Computed values

## GaSe, sheet
vdW-DF-cx results
ΔE_f: -0.54 eV atom⁻¹

## behierite (BTaO4)
RPBE results
remark: doubtful: it includes the strain energy of another functional's geometry
ΔE_f: -2.49 eV atom⁻¹

## trigonal H2Cd2O2BrCl (P3m1, #156), 3 + 3 superlattice
SevenNet-l3i5 (machine-learned potential) results
ΔE_f: -1.05 eV atom⁻¹

## orthorhombic calcium magnesium silicide (CaMgSi) (Pnma, #62)
PET-OMat-S+D3(BJ) (machine-learned potential) results
ΔE_f: -0.48 eV atom⁻¹

## trigonal ordered Mg0.5Hg0.5Te (P3m1, #156)
DFT (PBEsol) results
ΔE_f: -0.46 eV atom⁻¹

## orthorhombic CsGeI2Br (Pmmm, #47)
DFT (PBE) results
remark: doubtful: it includes the strain energy of another functional's geometry
ΔE_f: -0.98 eV atom⁻¹

## cubic Nb3Au (Pm-3n, #223)
PET-MAD-S 1.6 (machine-learned potential) results
ΔE_f: -0.12 eV atom⁻¹

## tetragonal zinc tin antimonide (ZnSnSb2) (I-42d, #122)
PET-MAD-S 1.6 (machine-learned potential) results
ΔE_f: -0.12 eV atom⁻¹

## monoclinic Ti2TaNbMo4 (P2_1/m, #11), 2 + 2 superlattice
MACE-MPA-0 (machine-learned potential) results
ΔE_f: -0.08 eV atom⁻¹

## rhombohedral NbMo3 (R-3m, #166)
DFT (PBEsol) results
ΔE_f: -0.08 eV atom⁻¹

## LiBiS2 (P4/mmm)
vdW-DF-C09 results
ΔE_f: -0.87 eV atom⁻¹

## Ti2NiCu (P4/nmm)
DFT (PBE) results
ΔE_f: -0.23 eV atom⁻¹

## monoclinic Cd4TeSSe2 (P2/m, #10), 2 + 2 superlattice
PET-OMat-S (machine-learned potential) results
ΔE_f: -0.42 eV atom⁻¹

## hexagonal ordered W0.5Mo0.5Co3 (P-6m2, #187)
RPBE results
ΔE_f: -0.03 eV atom⁻¹

## NaAgCl2 (P4/mmm), 3 + 3 superlattice
PET-MAD-S 1.6+D3(BJ) (machine-learned potential) results
ΔE_f: -1.42 eV atom⁻¹

## tetragonal In4P2SbAs (P-4m2, #115), 1 + 1 superlattice
PET-OMat-S (machine-learned potential) results
ΔE_f: -0.17 eV atom⁻¹